First-principles data

| crystal | symmetry | method | ⟨ε2^inter⟩ (800–2500 nm) |
|---|---|---|---|
| Au5Al | Cmmm | r2SCAN | 32 |
| Hf2Ga2Al | #43 | r2SCAN | 29 |
| Mg2PdAu | #123 | r2SCAN | 25 |
| YbZnSn | #186 | r2SCAN | 21 |
| Nb5Ru6Sn | #71 | r2SCAN | 40 |
| Ni2RuRh5 | #139 | r2SCAN | 78 |
| HfTaTe4 | #12 | r2SCAN+rVV10 | 15 |
| UAl3C3 | #194 | r2SCAN | 6.6 |
| NiSbP | P21/c | r2SCAN | 23 |
| TiPt12In3 | #123 | r2SCAN | 37 |
| Pd4Pt15Ag | #123 | r2SCAN | 59 |
| Y2HfRh5B2 | #127 | r2SCAN | 35 |